| crystal | symmetry | system | functional | calculated bandgap [eV] |
|---|---|---|---|---|
| Ga4TeSe2S | P3m1, no. 156 | uniaxial [11-20] strain of -1% | PBE+D3(BJ) | 0.29 |